Calculated properties

* one Au atom on suspended single-layer 1T-ZrS₂ with a closest-spaced pair of V_S, one per face: RPBE on r2SCAN+rVV10 geometries (remark: the same calculation in r2SCAN+rVV10 missed its lab check; the empty opening is metastable) binding energy (at its deepest site, against the free atom, positive if bound) 3.21 eV, energy relative to the free atom (at the transition state for passing through) -1.80 eV, energy relative to an adatom on the pristine sheet (at its deepest site) -2.46 eV, energy relative to an adatom on the pristine sheet (at the transition state for passing through) -1.05 eV
* one Na atom on free-standing monolayer 1H-MoS2 with three empty S columns about one ring: RPBE on r2SCAN+rVV10 geometries (remark: the same calculation in r2SCAN+rVV10 missed its lab check) binding energy (at its deepest site, against the free atom, positive if bound) 2.59 eV, energy relative to the free atom (at the transition state for passing through) 2.07 eV, energy relative to an adatom on the pristine sheet (at its deepest site) -1.72 eV, energy relative to an adatom on the pristine sheet (at the transition state for passing through) 2.94 eV
* one Ti adatom on Stone-Wales-defective free-standing graphene: RPBE on r2SCAN+rVV10 geometries (remark: the same calculation in r2SCAN+rVV10 missed its lab check) binding energy (at its deepest site, against the free atom, positive if bound) 2.63 eV, energy relative to the free atom (at the transition state for passing through) 0.55 eV, energy relative to an adatom on the pristine sheet (at its deepest site) -1.50 eV, energy relative to an adatom on the pristine sheet (at the transition state for passing through) 1.68 eV
* one Y atom on free-standing monolayer graphene with a single-hexagon pore of six missing atoms: r2SCAN+rVV10 (remark: this method missed its lab check) binding energy (at its deepest site, against the free atom, positive if bound) 10.00 eV, energy relative to bulk Y (at its deepest site) -5.67 eV, energy relative to an adatom on the pristine sheet (at its deepest site) -8.26 eV
* one Ni adatom on freestanding intact graphene with the in-plane lattice expanded by 2% biaxially: HSE06+rVV10 on r2SCAN+rVV10 geometries (remark: the same calculation in r2SCAN+rVV10 missed its lab check) binding energy (at its deepest site, against the free atom, positive if bound) 0.79 eV, energy relative to the free atom (at the transition state for passing through) 6.44 eV
* Cu in Fm3̄m, Ag-C pair (Ag on Cu's site and interstitial C), 108-site supercell, pair separation 4.04 Å, 1 common host neighbor, C coordinated by 6 Cu: PBEsol on rescaled r2SCAN geometries (remark: not checked against measurements) binding energy (positive if they attract) 0.008 eV
* Mo in Im3̄m, N-O pair (interstitial N and interstitial O), supercell of 108 sites, d(N–O) = 2.52 Å, 2 host neighbors in common, CN(N–Mo) = 6, CN(O–Mo) = 4: PBEsol on rescaled r2SCAN geometries (remark: not checked against measurements; the interaction reaches far, so further shells and periodic images may matter) binding energy (positive if they attract) 0.525 eV
* one Ir adatom on freestanding perfect 1H-WSe₂ monolayer with the in-plane lattice expanded by 2% biaxially: rev-vdW-DF2 on r2SCAN+rVV10 geometries (remark: the same calculation in r2SCAN+rVV10 missed its lab check) binding energy (at its deepest site, against the free atom, positive if bound) 3.59 eV